Calculated properties

an intermediate of the gas-phase ligand exchange IrF6 + BCl3 → IrClF5 + BCl2F, quartet, whose only reacting bonds are the old Ir-F and the new B-F by r²SCAN-D4//ωB97X-D3(BJ) (remark: not checked against measurements; strong spin-orbit coupling is left out) → H − H(separated reactants) at 298 K 83.0 kJ mol⁻¹
La_Hf in the W(110)/m-HfO2(010)/W(110) stack, interface 1, 2.6 Å from the electrode's outermost plane, site with 5 O neighbours, 9.4×10¹³ per cm² by LAK (remark: one site in one model) → defect-induced gain in Bader electrons of the electrode -0.38, Bader charge on La 1.97 e
gaseous Si(NMe2)3(OiPr)⁺, doublet, cation of: tris(dimethylamino)(isopropoxy)silane by ωB97X-D3(BJ) → widest N–Si–O angle 120 degrees
gaseous tetrakis(dimethylamido)titanium (Ti(NMe2)4), N atom (bonded to 2 C and Ti; one of 4 alike), isolated molecule by r²SCAN ΔSCF on r²SCAN+rVV10 geometries → N 1s BE (vs. E_vac, one-point calibration to experiment) 402.84 eV, N 1s core-level shift with respect to N bound to 3 H atoms in gaseous NH3 -2.68 eV, initial-state contribution to the nitrogen 1s chemical shift from nitrogen with 3 bonded hydrogen neighbours in NH3 vapour -0.29 eV, electronic relaxation part of the nitrogen 1s XPS shift, referenced to N attached to 3 H in NH3 vapour -2.39 eV